Calculated properties

[HSE06] 2H-AlN, aluminum-site calcium paired with aluminum-site magnesium, charge +1, spin 3/2, about Cs symmetry, nucleus: N with 3 Al at 1.90 to 1.95 Å and 1 Ca at 2.23 Å, 3.76 Å from the atom with the most spin, mean of 2 alike (remark: a state with opposed spins is lower; the ground state is unsure): ¹⁴N principal hyperfine coupling constant (smallest in magnitude) = -4.21 MHz, principal component of A(¹⁴N) with the second-largest magnitude = -4.27 MHz, principal ¹⁴N hyperfine coupling constant of largest magnitude = 31.2 MHz, core polarisation term of the ¹⁴N isotropic HFCC = -11.7 MHz